pristine surface of amorphous HfO2, surface O atom (bonded to H and 2 Hf; 0.5 Å below the adsorbate-free surface's top heavy atom) beside reacted EtSH (split into C2H5S (on Hf) and H (on O)), adsorbed at an areal density of 0.84/nm² | HSE06 ΔSCF on r2SCAN+rVV10 geometries (remark: its lab check passed, but had no case like this; one small patch, and a learned potential made the glass; other products may be lower) | core-level O 1s binding energy (from the vacuum level of the adsorbate-free surface, calibrated to one measured line) 536.97 eV | core-level O 1s binding-energy shift (relative to the substrate's own line) 1.35 eV
(101) face of alpha-cristobalite SiO2 carrying 4.9 hydroxyls per square nanometre as single silanols, O atom (in C2H7O3Si; bonded to 2 O) of the adsorbed product of the step O-SiHMe2* + O3 → O-SiMe2(OOOH)* (earlier: SiH2Me2 binds at O-H and loses H as H2), adsorbed at an areal density of 0.61/nm² | HSE06 ΔSCF on r2SCAN+rVV10 geometries (remark: its lab check passed, but had no case like this; the product may have lower forms; less sure, as electrons probably drifted into a level that the hole pulls down) | core-level O 1s binding energy (from the vacuum level of the adsorbate-free surface, calibrated to one measured line) 540.84 eV | core-level O 1s binding-energy shift (relative to the substrate's own line) 2.89 eV
hydroxylated ZnO(10-10) surface of wurtzite with 3.0 terminal OH, 3.0 bridging OH and 3.0 H2O molecules per nm², surface O atom (bonded to H and Zn, and to Ga of the adsorbate; donating an H bond to O; level with the adsorbate-free surface's top heavy atom) beside the adsorbed product of the step O-H* + GaMe3 → O-GaMe2* + CH4, adsorbed at an areal density of 0.75/nm² | r2SCAN ΔSCF on r2SCAN+rVV10 geometries (remark: its lab check passed, but had no case like this; the product may have lower forms) | core-level O 1s binding energy (from the vacuum level of the adsorbate-free surface, calibrated to one measured line) 535.94 eV | core-level O 1s binding-energy shift (relative to the substrate's own line) 0.99 eV | initial-state part of the O 1s shift (relative to the substrate's own line) -0.09 eV | final-state (screening) part of the O 1s shift (relative to the substrate's own line) 1.08 eV